{"formula": "orthorhombic SnTi3O8", "sg": "Immm", "xc": "HSE06", "calculated bandgap [eV]": 3.4}
{"formula": "orthorhombic BiNa2Cs", "sg": "Pmmn", "xc": "HSE06", "remark": "doubtful", "calculated Eg^dir [eV]": 0.512}
{"formula": "tetragonal SnCa2SiP4", "sg": "I-4", "xc": "PBEsol", "direction-averaged hole mass mh (harmonic mean) [mₑ]": 0.429}
{"formula": "monoclinic PbSnBeMgAs4", "sg": "C2", "xc": "PBEsol+D3(BJ)", "remark": "doubtful: the gap is so narrow that the bands may be crossed or inverted", "calculated Eg^dir [eV]": 0.031}